Calculated properties

With r²SCAN-D4//PBE0-D3(BJ), we obtain for the gas-phase reaction Ti(N(CH3)2)4 → Ti(CH3NCH2)(N(CH3)2)2 + HN(CH3)2 (remark: the same calculation in ωB97M-V missed its lab check on main-group barriers; the saddle lies below the separated products) an activation enthalpy at 298 K (one step) of 139.3 kJ mol⁻¹.

With optB88-vdW//PBE0-D3(BJ), we obtain for the gas-phase reaction cyclo[C(CH3)CH2CH2CH2CH2CH] → cyclo[C(CH3)CHCH2CH2CHCH] + H2 (remark: the same calculation in ωB97M-V missed its lab check on main-group barriers) an activation enthalpy at 298 K (one step) of 223.5 kJ mol⁻¹.

With ωB97M(2)//PBE0-D3(BJ), we obtain for the gas-phase reaction Y(NHMe)3 → YH(NHMe)2 + HN=CH2 (remark: not checked against measurements; the saddle lies below the separated products) an enthalpy of activation at 298 K (one step) of 116.7 kJ mol⁻¹.

With PBE0-D3(BJ), we obtain for the gas-phase reaction TiCpH(NMe2)2 → TiCp(NMe2) + HNMe2 (remark: not checked against measurements; the saddle lies below the separated products; the products need a change of spin) an enthalpy of activation at 298 K (one step) of 161.6 kJ mol⁻¹ and an activation entropy ΔS‡ at T = 298 K and p = 1 bar for a single step of 13 J/(mol K).

With r²SCAN-D4//PBE0-D3(BJ), we obtain for the gas-phase reaction GaCp3 + H2O → GaCp2(OH) + CpH (remark: not checked against measurements; the barrier from the reactants' complex may be much higher) a H$_{TS}$ − ΣH(separated reactants) at 298 K, one step of -4.6 kJ mol⁻¹.

Calculations on the gas-phase reaction BiH2(OEt) → BiH + EtOH with CCSD(T)//PBE0-D3(BJ) (remark: not checked against measurements; the products need a change of spin) yield an enthalpy of activation at 298 K (one step) of 144.9 kJ mol⁻¹.

With ωB97M-V, we obtain for the gas-phase reaction Hf(NiPr2)4 → HfH(NiPr2)3 + iPrN=CMe2 (remark: not checked against measurements) an enthalpy of activation at 298 K (one step) of 157.0 kJ mol⁻¹, a one-step Gibbs energy of the transition state relative to the reactants at 298 K and 1 bar of 163 kJ mol⁻¹, a one-step Gibbs energy of the transition state relative to the reactants at 500 K and 1 bar of 166 kJ mol⁻¹, a one-step Gibbs energy of the transition state relative to the reactants at 700 K and 1 bar of 168 kJ mol⁻¹ and an activation entropy ΔS‡ at T = 298 K and p = 1 bar for a single step of -21 J/(mol K).

With PBE0-D3(BJ), we obtain for the gas-phase reaction Zr(NEtMe)4 + H2O → Zr(NEtMe)3(OH) + HNEtMe (remark: not checked against measurements; the reactants first form a complex; the barrier from the reactants' complex may be much higher) a H$_{TS}$ − ΣH(separated reactants) at 298 K, one step of -30.2 kJ mol⁻¹ and a ΔS^‡ of the elementary step at 298 K and 1 bar, vs. separated reactants of -162 J/(mol K).

With PBE0-D3(BJ)//ωB97X-D3(BJ), we obtain for the gas-phase conversion of MoF$_6$ to Mo(CH$_3$O)F$_5$ via protonolysis by CH$_3$OH with release of HF (remark: the same calculation in ωB97M-V missed its lab check on activation energies) an activation enthalpy at 298 K relative to the separated reactants on the singlet surface of 39.5 kJ mol⁻¹.

With r²SCAN-D4//ωB97X-D3(BJ), we obtain for the gas-phase abstraction Ru(EtCp)(dmpd) + CH3 → Ru(cyclo[C(CH2CH2)CHCHCHCH])(dmpd) + CH4 (dmpd: 2,4-dimethylpentadienyl) (remark: the same calculation in ωB97M-V missed its lab check on activation energies) an enthalpy of the doublet transition state relative to the separated reactants at 298 K of 39.4 kJ mol⁻¹.

With r²SCAN-D4//ωB97X-D3(BJ), we obtain for the gas-phase reaction WCl5 + Si(NH2)(OSiH3)3 → W(NH2)Cl4 + SiCl(OSiH3)3 (second reactant: a molecular model of an amino group on oxide; surface modeled: silicon oxynitride) (remark: not checked against measurements; strong spin-orbit coupling is left out) an enthalpy of the doublet transition state relative to the separated reactants at 298 K of 2.0 kJ mol⁻¹.

With r²SCAN-D4//ωB97X-D3(BJ), we obtain for the gas-phase reaction RuCp2 + C6H5OH → Ru(OC6H5)Cp + CpH (second reactant: a molecular model of a phenolic hydroxyl; surface modeled: an oxidised carbon mask, or a resist) (remark: not checked against measurements; the saddle lies below the separated products) an activation enthalpy at 298 K relative to the separated reactants on the singlet surface of 152.3 kJ mol⁻¹.

Calculations on the gas-phase reaction SiH3(iPr) → SiH4 + propene with CCSD(T)//PBE0-D3(BJ) (remark: not checked against measurements) yield an enthalpy of activation at 298 K (one step) of 334.8 kJ mol⁻¹.

With PBE0-D3(BJ)//ωB97X-D3(BJ), we obtain for the gas-phase reaction MoO2Br2 + Si(OOH)(OSiH3)3 → MoO2(OOSi(OSiH3)3)Br + HBr (second reactant: a molecular model of a hydroperoxide; surface modeled: silica) (remark: not checked against measurements; another of the model's groups binds in the highest saddle, which may lie too low) an activation enthalpy at 298 K relative to the separated reactants on the singlet surface of 26.3 kJ mol⁻¹.

With ωB97M(2)//PBE0-D3(BJ), we obtain for the gas-phase reaction SiH3(iBu) → SiH4 + Me2C=CH2 (remark: not checked against measurements) an enthalpy of activation at 298 K (one step) of 302.3 kJ mol⁻¹.

With ωB97M-V//PBE0-D3(BJ), we obtain for the gas-phase reaction WO2HF → WO2 + HF (remark: not checked against measurements; the saddle lies below the separated products; the program warned about an electronic state) an enthalpy of activation at 298 K (one step) of 327.1 kJ mol⁻¹, a one-step Gibbs energy of the transition state relative to the reactants at 298 K and 1 bar of 325 kJ mol⁻¹, a one-step Gibbs energy of the transition state relative to the reactants at 500 K and 1 bar of 323 kJ mol⁻¹ and a one-step Gibbs energy of the transition state relative to the reactants at 700 K and 1 bar of 323 kJ mol⁻¹.

Calculations on gas-phase H$_2$O activation by Ru(CO)$_4$ through oxidative addition to yield RuH(OH)(CO)$_4$ with PW6B95-D3(BJ)//ωB97X-D3(BJ) (remark: the same calculation in ωB97M-V missed its lab check on activation energies) yield an activation enthalpy at 298 K relative to the separated reactants on the singlet surface of 92.0 kJ mol⁻¹.

With CCSD(T)//ωB97X-D3(BJ), we obtain for the gas-phase silylation Ti(CH3)Cl3 + SiH4 → Ti(SiH3)Cl3 + CH4 (remark: not checked against measurements; its basis overbinds saddles with such heavy atoms, so the barrier is probably too low) an activation enthalpy at 298 K relative to the separated reactants on the singlet surface of 115.9 kJ mol⁻¹.

Calculations on the gas-phase reaction ZrH4 + H2O → ZrH3(OH) + H2 with PBE0-D3(BJ) (remark: not checked against measurements; the reactants first form a complex; the barrier from the reactants' complex may be much higher) yield a H$_{TS}$ − ΣH(separated reactants) at 298 K, one step of -63.7 kJ mol⁻¹ and a ΔS^‡ of the elementary step at 298 K and 1 bar, vs. separated reactants of -120 J/(mol K).

Calculations on the gas-phase reaction Zn(NEt2)2 + H2S → Zn(NEt2)(SH) + HNEt2 with ωB97M(2)//PBE0-D3(BJ) (remark: not checked against measurements; the reactants first form a complex; the barrier from the reactants' complex may be much higher) yield a H$_{TS}$ − ΣH(separated reactants) at 298 K, one step of -2.4 kJ mol⁻¹.

With ωB97M(2)//PBE0-D3(BJ), we obtain for the gas-phase reaction Sb(NEtMe)3 → SbH(NEtMe)2 + MeN=CHMe (remark: not checked against measurements) an enthalpy of activation at 298 K (one step) of 246.5 kJ mol⁻¹.

With rev-vdW-DF2//PBE0-D3(BJ), we obtain for the gas-phase reaction Si(CH3)3(N(CH3)2) → Si(CH2)(CH3)(N(CH3)2) + CH4 (remark: the same calculation in ωB97M-V missed its lab check on main-group barriers) an activation enthalpy at 298 K (one step) of 314.9 kJ mol⁻¹.

Calculations on the gas-phase protolysis Zn(CH3)2 + HCl → Zn(CH3)Cl + CH4 with r²SCAN-D4//ωB97X-D3(BJ) (remark: the same calculation in ωB97M-V missed its lab check on activation energies) yield an activation enthalpy at 298 K relative to the separated reactants on the singlet surface of 10.1 kJ mol⁻¹.

With PW6B95-D3(BJ)//ωB97X-D3(BJ), we obtain for the gas-phase reaction MoO2Br2 + HOSiH2OSiH2OH → MoO(OSiH2OSiH2OH)(OH)Br2 (second reactant: a molecular model of a pair of neighbouring silanols; surface modeled: silica) (remark: not checked against measurements; a proton relay through the neighboring OH wasn't searched, and can be far lower; another of the model's groups binds in the highest saddle, which may lie too low) an activation enthalpy at 298 K relative to the separated reactants on the singlet surface of 27.0 kJ mol⁻¹.